DFT results

Crystal  Space group  System  Method  Result  experiment
Zr2GeSiO8  Cmm2  -  rigid-ion Morse (force field)  lowest optical phonon frequency at Γ (imaginary shown as negative) 159.2 cm^-1  -
SnS2  -  2D slab, under an in-plane biaxial strain of +3%  PBE  lowest optical phonon frequency at Γ (imaginary shown as negative) 177.7 cm^-1  -
HgZnTe2  R3m  -  PET-OMAD-S (machine-learned potential)  lowest optical phonon frequency at Γ (imaginary shown as negative) 24.74 cm^-1  -
rock-salt PbS  -  ε = +1.5% along [001], all other strain components zero  LDA  lowest optical phonon frequency at Γ (imaginary shown as negative) 50.86 cm^-1  -
Ti3Co3PbSi2  P-62m  -  MACE-MPA-0 (machine-learned potential)  lowest optical phonon frequency at Γ (imaginary shown as negative) 89.17 cm^-1  -
4H-ZnS  P63mc  +3% shear strain between [11-20] and [1-100]  PBEsol  lowest optical phonon frequency at Γ (imaginary shown as negative) 54.48 cm^-1; ε∞ (isotropic average) 6.068  unstrained ZnS (phase not stated): electronic permittivity = 5.2 (optical dielectric constant)
ZrWPBr  Pmm2  -  PET-OMAD-S (machine-learned potential)  lowest optical phonon frequency at Γ (imaginary shown as negative) -36.85 cm^-1  -
FeAuNi2  R-3m  -  SevenNet-0 (machine-learned potential)  lowest optical phonon frequency at Γ (imaginary shown as negative) 27.58 cm^-1  -